DFT results

When Na2LaYS4 (P2/m) is calculated with optB88-vdW (remark: doubtful: it includes the strain energy of another functional's geometry), the formation energy per atom is -2.15 eV per atom.
When the (11-20) surface of NiAl6 (R-3) (11.0 Å film) is calculated with HSE06, the calculated bandgap energy is 0.00 eV.
We ran HSE06 on the (110) face of tetragonal ScYN₂ (I4₁/amd, No. 141) (9.9 Å film) and found that its average nearest-neighbor distance ⟨dNN⟩ is 2.165 Å, its separation of the film's two opposite outermost atomic planes is 8.301 Å and its shortest nearest-neighbor distance is 2.084 Å.
We ran HSE06 on the (11-20) face of hexagonal Hf₄C₂AsS (P-6m2, No. 187) (8.4 Å film) (remark: doubtful: it includes the strain energy of another functional's geometry) and found that its surface energy is 2.37 J/m^2.
When the (010) surface of TiVO4 (Imm2) (9.4 Å film) is calculated with r2SCAN, the E_vac − E_CBM is 4.55 eV.
We ran rev-vdW-DF2 on a freestanding sheet of monoclinic Zr₂SeTe₃ (Pm, No. 6) (1 layer) and found that its formation energy per atom is -0.91 eV per atom.
When Lu substituting for Mo in scheelite-type CaMoO4 (I41/a) (25% Lu) is calculated with mBJ, the net spin magnetisation per cell is 3 Bohr magnetons and the largest single-site spin moment (m_max) is 0.755 Bohr magnetons.
We ran r²SCAN+SOC on rhombohedral Cu₃Ag₄ (R-3m, No. 166) and found that its DOS near EF (about ±0.4 eV) is 0.270 states/eV per atom.
We ran HSE06 on the (0001) face of rhombohedral Al₄Ir₃ (R-3m, No. 166) (13.5 Å film) and found that its E_vac − EF is 4.56 eV.
When a neutral W-on-Ta antisite in TaWGeSi3 (P4mm) (24-atom cell) is calculated with LAK, the DOS near EF (about ±0.4 eV) is 0.213 states/eV per atom.
When a neutral Te-site vacancy (3-fold site) in rhombohedral InZr₄Te₈ (R-3m, No. 166) (26-atom cell, from the pure elements) is calculated with optB88-vdW (remark: doubtful: it includes the strain energy of another functional's geometry), the formation enthalpy is 3.01 eV.
When the (010) face of orthorhombic HfBa₂OS₃ (Immm, No. 71) (10.0 Å film) is calculated with HSE06, the E_vac − E_VBM is 4.95 eV.
We ran HISS on the (010) face of orthorhombic CuSr₂ (Pnma, No. 62) (6.4 Å film) (remark: doubtful) and found that its DOS near EF (about ±0.2 eV) is 0.582 states/eV per atom.
When a neutral Si-site vacancy (next to 3 Ti and 3 W) in trigonal Ti₅WC₄Si₂ (P3m1, No. 156) (48-atom cell) is calculated with r2SCAN, the DOS near EF (about ±0.4 eV) is 0.344 states/eV per atom.
We ran PBEsol on Lu incorporated on the Sb sublattice in rhombohedral SnSb₂Te₄ (R-3m, No. 166) (1 in 8) (remark: doubtful: it includes the strain energy of another functional's geometry) and found that its substitutional energy is -2.78 eV.
When monoclinic ZnPd₇Sb₂As₂ (C2/m, No. 12) is calculated with r2SCAN, the DOS near EF (about ±0.4 eV) is 0.430 states/eV per atom.